Calculated properties

When a neutral vacancy on the Ga sublattice (site 2 of 2) in indium gallium nitride In₂GaN₃ in R3 (24-atom supercell, elemental reference states) is calculated with SevenNet-0+D3(BJ) (machine-learned potential), the formation energy is 7.13 eV.
When neutral antisite Ni on the As sublattice in calcium nickel arsenide Ca₆NiAs₂ in P6̄2m (27-atom supercell, elemental reference states) is calculated with LDA (remark: doubtful: it includes the strain energy of another functional's geometry), the formation energy is 3.52 eV.